Task: estimate the r²SCAN with HSE06 band edges result for Zn_Al in ordered Ga0.75Al0.25P (No. 215) (atomically ordered alloy, growth limit most favourable to defect formation, zinc and aluminum chemical potentials of -0.2 and -1.1 eV, respectively, measured from the elements) (remark: not checked against measurements).
Answer: energy of formation for net charge -1 with the electron chemical potential at the VBM 1.08 eV and defect formation enthalpy with the Fermi energy at midgap -0.06 eV

Q: What does HSE06 give for Ba_Ga in indium gallium zinc oxide (ZnInGaO4) (No. 160) (using elemental reference phases for the atomic chemical potentials) (remark: not checked against measurements)?
A: The energy of formation for net charge +1 with the electron chemical potential at the VBM is 2.90 eV.

Task: estimate the r²SCAN with HSE06 band edges result for Cu_Zn in ordered ZnSe0.25S0.75 (No. 215) (atomically ordered alloy, growth limit most favourable to defect formation, copper and zinc chemical potentials of -0.15 and -1.44 eV, respectively, measured from the elements) (remark: not checked against measurements).
Answer: energy of formation for net charge 0 with the electron chemical potential at the VBM 0.68 eV and energy of formation for net charge -1 with the electron chemical potential at the VBM 1.72 eV

Q: What does r²SCAN+rVV10 with HSE06 band edges give for B_S in galena (lead(II) sulfide) (No. 225) (growth conditions chosen to minimise the dopant's formation energy, chemical potentials of -0.15 eV (B) and -1.34 eV (S) referenced to the elements) (remark: not converged with the cell's size; not checked against measurements)?
A: The energy of formation for net charge +1 with the electron chemical potential at the VBM is 3.46 eV.

Q: What does r²SCAN+rVV10 with HSE06 band edges give for Se_O in alpha-molybdenum(VI) oxide (No. 62) (Wyckoff 4c, CN = 1 (Mo), d_avg = 1.67 Å, growth conditions minimizing the formation energy, with μ_Se − μ_Se(element) = 0 eV and μ_O − μ_O(element) = -1.59 eV) (remark: not converged with the cell's size; a lower state may be missing; not checked against measurements)?
A: The energy of formation for net charge +5 with the electron chemical potential at the VBM is -6.50 eV.

Task: estimate the HSE06 result for Mn_Ta in anosovite-type tantalum(V) nitride (8f Wyckoff site, 6 N neighbours at a mean 2.09 Å, elemental reservoirs) (remark: a hybrid suits this metal reservoir poorly; not checked against measurements).
Answer: energy of formation for net charge +1 with the electron chemical potential at the VBM 4.87 eV

Task: estimate the r²SCAN+rVV10 with HSE06 band edges result for W_i in ordered Mg0.75Cd0.25Te (No. 215) (atomically ordered alloy, growth limit most favourable to defect formation, tungsten chemical potential of 0 eV measured from the element) (remark: a lower state may be missing; an unsure finite-size correction; not checked against measurements).
Answer: energy of formation for net charge +4 with the electron chemical potential at the VBM 2.44 eV and energy of formation for net charge +3 with the electron chemical potential at the VBM 2.08 eV

Q: What does r²SCAN with HSE06 band edges give for Sr_W in tungsten(VI) oxide (WO3) (No. 14) (growth conditions chosen to minimise the dopant's formation energy, chemical potentials of -6.95 eV (Sr) and -5.96 eV (W) referenced to the elements) (remark: not converged with the cell's size; not checked against measurements)?
A: The energy of formation for net charge +4 with the electron chemical potential at the VBM is 2.86 eV, the energy of formation for net charge +3 with the electron chemical potential at the VBM is 3.84 eV, the energy of formation for net charge +2 with the electron chemical potential at the VBM is 4.57 eV, the energy of formation for net charge +1 with the electron chemical potential at the VBM is 6.46 eV, the energy of formation for net charge 0 with the electron chemical potential at the VBM is 7.31 eV and the energy of formation for net charge -1 with the electron chemical potential at the VBM is 9.70 eV.

Q: What does r²SCAN with HSE06 band edges give for Co_Hf in ordered Hf0.5Zr0.5O2 (No. 65) (growth conditions chosen to minimise the dopant's formation energy, chemical potentials of -1.77 eV (Co) and -9.21 eV (Hf) referenced to the elements) (remark: a lower state may be missing; the host itself is unstable; the chemical potentials are unsure; not checked against measurements)?
A: The energy of formation for net charge +3 with the electron chemical potential at the VBM is 1.21 eV.

Q: What does r²SCAN with HSE06 band edges give for Cu_i in ordered inverse spinel zinc orthostannate (No. 91) (growth conditions chosen to minimise the dopant's formation energy, Cu chemical potential 0 eV referenced to the element) (remark: a lower state may be missing; an unsure finite-size correction; not checked against measurements)?
A: The energy of formation for net charge +3 with the electron chemical potential at the VBM is -2.46 eV.

Task: estimate the r²SCAN+rVV10 with HSE06 band edges + a hydrogenic model with r²SCAN's band mass result for I_S in ordered GeSe0.25S0.75 (No. 2) (ordered alloy, 2i site, 3 Ge neighbors at 2.43 Å on average, most favorable growth conditions for the defect, Δμ_I = -1.06 eV, Δμ_S = -0.6 eV relative to the elements) (remark: not converged with the cell's size; not checked against measurements).
Answer: energy of formation for net charge 0 with the electron chemical potential at the VBM 2.45 eV

Q: What does r²SCAN with HSE06 band edges + a hydrogenic model with r²SCAN's band mass give for Al on Sr's site in Aurivillius-phase SrBi2Ta2O9 (Cmc21) (in the growth that favours it most, with chemical potentials relative to the elements of -4.91 eV for Al and -5.01 eV for Sr) (remark: not checked against measurements)?
A: The energy of formation for net charge 0 with the electron chemical potential at the VBM is 3.64 eV.